crystal; symmetry; theory; result
CeLi2O3; Cmmm; DFT-r2SCAN; atomic volume 13 A^3/atom
NiW; P21/m; DFT-r2SCAN; "free-carrier plasma energy without interband screening 5.43 eV; minimum unscreened plasma energy over polarizations 3.79 eV; solar absorptance at zero transmittance 37 %; luminous transmittance of a 10 nm thick film 16 %; width of the hyperbolic region 0.00 eV; mean imaginary part of the interband dielectric function from 800 to 2500 nm 48"